Simulation summary

SnNiAuIn (space group P3m1) by PET-OMat-S (machine-learned potential) => energy of formation -0.21 eV per atom
NaSbP2 (space group Fd-3m) by DFT (PBE) => energy of formation 0.81 eV per atom
Sn$_2$MgSr$_2$O$_7$ (space group P$\bar{4}$2$_1$m) by PBE+D3(BJ) (remark: doubtful: it includes the strain energy of another functional's geometry) => energy of formation -2.15 eV per atom
HfSnSSe$_3$ (space group P3m1) by PET-MAD-S 1.6+D3(BJ) (machine-learned potential) => energy of formation -1.07 eV per atom
Sn$_2$CuAuNi$_4$ (space group R$\bar{3}$m) by DFT (PBEsol) => energy of formation -0.17 eV per atom
Ti$_2$S$_3$Te (space group P3m1) by optB88-vdW (remark: doubtful: it includes the strain energy of another functional's geometry) => energy of formation -1.21 eV per atom
TlAuSe$_2$ (space group I$\bar{4}$m2) by r2SCAN meta-GGA => energy of formation -0.02 eV per atom
Mo$_3$Si$_3$C$_5$ (space group Cm) by DFT (PBE) (remark: doubtful: it includes the strain energy of another functional's geometry) => energy of formation 0.38 eV per atom
Al$_2$CoNi (space group R3m) by PET-OMat-S (machine-learned potential) => energy of formation -0.10 eV per atom
Tl4C2Ge (space group R3m) by rev-vdW-DF2 => energy of formation 1.20 eV per atom
ScGaN2 (space group R3m) by r2SCAN meta-GGA => energy of formation -1.19 eV per atom
Y5Fe2Co3Ge (space group Cmcm) by DFT (PBE) => energy of formation -0.26 eV per atom
NbTaTiN$_3$ (space group Imm2) by PET-OMat-S (machine-learned potential) => energy of formation -1.24 eV per atom
NbZrCN (space group R3m) by DFT (PBEsol) => energy of formation -1.24 eV per atom
Al$_2$GaAsSb$_2$ (space group Pm) by DFT (PBE) => energy of formation -0.23 eV per atom
VW$_2$Si$_3$ (space group Cm) by r2SCAN meta-GGA => energy of formation -0.22 eV per atom